First-principles data

1. c-indium oxide, substitutional silver on the indium site (Ag_In), charge 0, on the In site with 6 O at 2.13 to 2.23 Å, atom: O with 1 Ag at 2.00 Å and 3 In at 2.22 to 2.25 Å, 2.0 Å from the defect: HSE06 ΔSCF on r2SCAN geometries (remark: such values missed their lab check) O 1s core-level shift relative to the perfect crystal 0.30 eV
2. a single Rh adatom at an A step (with a square microfacet), with Sb in every second site of its edge, of Rh(111): transition-state theory on PBEsol (remark: the same calculation in r2SCAN+rVV10 missed its lab check on barriers; the adatom is metastable, as it's lower once it enters or rearranges the surface; the added element's arrangement is assumed) edge-diffusion jump rate per path along the base of the step at 25 °C 19 s⁻¹, edge-diffusion jump rate per path along the base of the step at 100 °C 3600 s⁻¹, edge-diffusion jump rate per path along the base of the step at 250 °C 1.4e+06 s⁻¹, edge-diffusion jump rate per path along the base of the step at 400 °C 3.9e+07 s⁻¹